| Formula | System | Theory | Remark | Vacuum-level shift on going from the negatively to the positively polarised face [eV] |
|---|---|---|---|---|
| slab model of the orthorhombic Pca21 ZrO2 (101) surface (free-standing, 8 cation layers) | polar axis ∥ c, double-sided HF adsorption at 3 per 37 Å² per face | PBEsol on r²SCAN+rVV10 geometries | not checked against measurements; it may have no barrier to the lower form; sensitive to the arrangement of H; only metastable | -2.02 |
| slab model of the orthorhombic Pca21 HfO2 (111) surface (free-standing, 4 cation layers) | c-axis polarization, per 45 Å² cell: 1 extra OH⁻ on the positive side, 1 extra H⁺ on the negative side | LDA on r²SCAN+rVV10 geometries | not checked against measurements; sensitive to the arrangement of H | 0.40 |
| slab model of the orthorhombic Pca21 Hf0.5Zr0.5O2 (001) surface (free-standing, 6 cation layers) | polar axis along c, alternating Hf and Zr planes, 2 H2O adsorbed on each surface and 1 H⁺ transferred from the positive to the negative surface per 26 Å² cell | LDA on r²SCAN+rVV10 geometries | not checked against measurements; sensitive to the arrangement of H | 0.48 |